Compound  System  Functional  Remark  Result
Ga-Zn-O in the amorphous phase (Ga:Zn at. ratio 1:2)  Ga atom (bonded to 4 O at 1.82 to 1.89 Å) (the lower in coupling of 2 such), undefected host, quenched structure no. 7  LAK on r2SCAN geometries  such values missed their lab check; a learned potential made the glass  ⁷¹Ga NMR quadrupolar coupling parameter C_Q 13.9 MHz
a-InGaZnO (In:Ga:Zn = 3:2:1)  Ga atom (bonded to 4 O; 2.70 Å from the defect) at interstitial H (charge -1; as a hydroxyl; nearest metals Ga at 2.3 Å, Zn at 2.6 Å, In at 2.7 Å, Ga at 2.7 Å and Ga at 3.0 Å)  r2SCAN meta-GGA  such values missed their lab check; a learned potential made the glass; it may ionize in a larger cell; metals trap two of the electrons, and in HSE06 such forms are almost never as stable as charge +1; the sign means little, as η is near 1  ⁷¹Ga NMR quadrupolar coupling parameter C_Q 14.2 MHz; quadrupole asymmetry parameter η 0.90
amorphous Ga2O3  Ga atom (neighbours O at 1.89, 1.93, 1.96 and 2.01 Å; H at 1.66 Å; nearest metal Ga at 2.68 Å; 1.66 Å from the defect) at interstitial H (charge -1; as H on metal; nearest metals Ga at 1.7 Å, Ga at 1.9 Å, Ga at 2.8 Å, Ga at 3.2 Å and Ga at 3.3 Å)  r2SCAN meta-GGA  such values missed their lab check; a learned potential made the glass; usually not the lowest form at this charge  ⁷¹Ga NMR quadrupolar coupling parameter C_Q -16.7 MHz; quadrupole asymmetry parameter η 0.40
In-Ga-O in the amorphous phase (In:Ga at. ratio 1:1)  Ga atom (bonded to 4 O; 3.87 Å from the defect) at an O vacancy holding one H (charge +1; as H on metal; the missing O was bonded to 2 In and 2 Ga; nearest metals Ga at 2.1 Å, In at 2.2 Å, Ga at 2.4 Å, In at 2.9 Å and In at 3.4 Å)  LAK on r2SCAN geometries  such values missed their lab check; a learned potential made the glass; the structure isn't a minimum in HSE06; the sign means little, as η is near 1  ⁷¹Ga NMR quadrupolar coupling parameter C_Q -19.7 MHz
Ga-Zn-O in the amorphous phase (Ga:Zn at. ratio 1:1)  Ga atom (bonded to 4 O; 2.72 Å from the defect) at interstitial H (charge -1; as H on metal; nearest metals Ga at 1.5 Å, Zn at 2.1 Å, Ga at 2.7 Å, Zn at 2.9 Å and Ga at 3.1 Å)  HSE06 on r2SCAN geometries  such values missed their lab check; a learned potential made the glass; usually not the lowest form at this charge; includes a lasting rearrangement of the glass; the sign means little, as η is near 1  ⁷¹Ga NMR quadrupolar coupling parameter C_Q -12.1 MHz
a-InGaZnO (In:Ga:Zn = 1:4:1)  Ga atom (bonded to 4 O; 3.99 Å from the defect) at an O vacancy (charge 0; the missing O was bonded to 1 In, 1 Ga and 1 Zn; nearest metals Ga at 1.5 Å, In at 1.6 Å, Zn at 2.2 Å, Ga at 3.3 Å and Ga at 3.6 Å)  LAK on r2SCAN geometries  such values missed their lab check; a learned potential made the glass  ⁷¹Ga NMR quadrupolar coupling parameter C_Q -14.7 MHz
a-InGaZnO (In:Ga:Zn = 2:3:1)  Ga atom (bonded to 4 O at 1.79 to 1.99 Å), undefected host, quenched structure no. 6  r2SCAN with semicore states  such values missed their lab check; a learned potential made the glass; the sign means little, as η is near 1  ⁷¹Ga NMR quadrupolar coupling parameter C_Q -21.3 MHz
amorphous In-Ga-Zn oxide (In:Ga:Zn = 1:2:1)  Ga atom (bonded to 4 O; 3.66 Å from the defect) at an O vacancy (charge 0; the missing O was bonded to 2 Ga and 1 Zn; nearest metals Ga at 1.6 Å, Ga at 1.9 Å, Zn at 2.6 Å, Ga at 3.0 Å and Ga at 3.1 Å)  r2SCAN meta-GGA  such values missed their lab check; a learned potential made the glass  ⁷¹Ga NMR quadrupolar coupling parameter C_Q -19.2 MHz; quadrupole asymmetry parameter η 0.88